## Co3CrSe4 (P-43m)
r2SCAN results
linear pressure coefficient of Eg: -38.3 meV/GPa
theoretical bandgap volume deformation potential αV: 1.35 eV
theoretical hydrostatic deformation potential of the lowest direct gap (dE/d ln V): 1.28 eV
d ln μ/d ln V of the magnetic moment μ: 0.66
K: 35.4 GPa

## Cr2RhWO8 (Cmmm)
r2SCAN+U results
linear pressure coefficient of Eg: -4.5 meV/GPa
theoretical bandgap volume deformation potential αV: 1.05 eV
theoretical hydrostatic deformation potential of the lowest direct gap (dE/d ln V): 0.81 eV
d ln μ/d ln V of the magnetic moment μ: 0.53
K: 235 GPa

## ordered Mg0.2Zn0.8Se (P3m1)
r2SCAN results
linear pressure coefficient of Eg: 64.7 meV/GPa
theoretical bandgap volume deformation potential αV: -3.95 eV
theoretical hydrostatic deformation potential of the lowest direct gap (dE/d ln V): -3.95 eV
K: 61.1 GPa

## ordered Cd0.5Zn0.5Se0.5S0.5 (P3m1)
r2SCAN results
linear pressure coefficient of Eg: 25.4 meV/GPa
theoretical bandgap volume deformation potential αV: -1.51 eV
theoretical hydrostatic deformation potential of the lowest direct gap (dE/d ln V): -1.51 eV
K: 59.3 GPa

## C23H30O9 (P1)
r2SCAN+rVV10 results
linear pressure coefficient of Eg: -41.0 meV/GPa
theoretical bandgap volume deformation potential αV: 0.41 eV
theoretical hydrostatic deformation potential of the lowest direct gap (dE/d ln V): 0.40 eV
K: 9.9 GPa

## Tl3ScF6 (Fm-3m)
r2SCAN results
linear pressure coefficient of Eg: -121 meV/GPa
theoretical bandgap volume deformation potential αV: 5.10 eV
theoretical hydrostatic deformation potential of the lowest direct gap (dE/d ln V): 4.48 eV
K: 42.0 GPa

## NaSn(HPO4)F (Pnma)
r2SCAN+rVV10 results
linear pressure coefficient of Eg: -48.6 meV/GPa
theoretical bandgap volume deformation potential αV: 1.84 eV
theoretical hydrostatic deformation potential of the lowest direct gap (dE/d ln V): 0.34 eV
K: 37.8 GPa

## clinoenstatite (magnesium metasilicate)
r2SCAN results
linear pressure coefficient of Eg: 38.1 meV/GPa
theoretical bandgap volume deformation potential αV: -4.29 eV
theoretical hydrostatic deformation potential of the lowest direct gap (dE/d ln V): -4.29 eV
K: 113 GPa
experiment: bulk modulus = 111 GPa (clinoenstatite, 300 K)